First-principles data

Hf in place of one Ti atom 5.1 Å below the Si/Ti-terminated TiSi(210) surface, axes b < c < a; rev-vdW-DF2; Δz of Hf from the topmost clean-surface atoms (positive outward): -5.12 Å; Hf displacement from the ideal lattice site: 0.03 Å; nearest Hf–Si separation: 2.61 Å; nearest Hf–Ti separation: 3.19 Å; AIM atomic charge q_Hf: 1.16 e; Δr_max (host atoms): 0.09 Å